Formula & Symmetry & System & Method & Result \\
\hline
HfZr2TiO8 & I-42m & -3% biaxial strain in the (110) plane, other dimensions held & DFT (PBEsol) & energy relative to the unstrained cell 26.23 meV/atom; mean in-plane stress, positive in tension -13.92 GPa \\
Ca2BiTaO6 & I4/m & at 4 GPa & DFT (LDA) & mean electron effective mass 0.70 electron masses \\
Al4C2Si & R3m & - & SCAN & density of states within about 0.2 eV of the Fermi level 0.382 states/eV per atom \\
Mg5Zn2O7 & C2/m & +1.5% uniaxial strain along [010] & HSE06@PBE & calculated band gap 4.9 eV \\